Calculated properties

Compound & Symmetry & Functional & Result \\
\hline
C6H22Cl7N4Rh & C2/c & r²SCAN+rVV10 shifted to the HSE06 gap & direct optical absorption onset E_onset at 1 μm⁻¹ 3.89 eV; calculated energy difference ΔE (absorption onset minus band gap) 0.27 eV; direct optical absorption onset E_onset at 10 μm⁻¹ 4.89 eV; direct absorption coefficient at 589 nm 0.00 per μm; ideal solar cell efficiency for a 0.5 μm thick absorber with direct absorption only 0.2 % \\
In₃Au₃Sb & R3̄ & DFT (r2SCAN) & ρλ along the worst axis 18.8 ×10⁻¹⁶ Ω m² \\
CuNi₃ & I4/mmm & DFT (r2SCAN) & volume-normalised absorption cross-section of a small spherical particle in water over 400–700 nm 17 μm²/μm³; volume-normalised absorption cross-section of a small spherical particle in water over 700–1350 nm 3.5 μm²/μm³ \\
AlCr & Fd3̄m & r²SCAN shifted to the HSE06 gap & RI (long-wavelength limit) 4.53; clamped-ion dielectric permittivity ε(∞) 20.5; RI at 589 nm 4.76; direct optical absorption onset E_onset at 1 μm⁻¹ 1.64 eV; calculated energy difference ΔE (absorption onset minus band gap) 1.46 eV; direct optical absorption onset E_onset at 10 μm⁻¹ 1.79 eV \\